Simulation summary

PET-OMAD-S (machine-learned potential) run on trigonal In2AlSb2As (#156), neutral In_Al, relative to the pure elements, supercell of 24 atoms finished: formation energy = 0.2 eV
revPBE run on orthorhombic TiSiO4 (#30), neutral Vac_O (next to 1 Si and 2 Ti), relative to the pure elements, supercell of 24 atoms (remark: doubtful: it includes the strain energy of another functional's geometry) finished: formation energy = 5.0 eV
PBE run on tetragonal Ge3Si (#115), neutral Vac_Si, supercell of 32 atoms, under germanium-rich conditions finished: formation energy = 2.7 eV
PBE run on TaSi2 (P3212), neutral Ta vacancy, 27-atom cell, Si-rich finished: formation energy = 2.0 eV
LDA run on hexagonal HfMoN2 (#187), neutral Vac_Mo, relative to the pure elements, supercell of 32 atoms (remark: doubtful: it includes the strain energy of another functional's geometry) finished: formation energy = 0.5 eV
MACE-MPA-0+D3(BJ) (machine-learned potential) run on orthorhombic Si2N2O (#36), neutral Vac_Si, relative to the pure elements, supercell of 30 atoms finished: formation energy = 12.2 eV
PBEsol run on monoclinic ZrGe2Si3N8 (#6), neutral Vac_N (site 7 of 8), relative to the pure elements, supercell of 42 atoms finished: formation energy = 3.5 eV
r²SCAN run on cubic Al3InSb4 (#215), neutral O_i, relative to the pure elements, supercell of 32 atoms (remark: doubtful: it includes the strain energy of another functional's geometry) finished: formation energy = -2.1 eV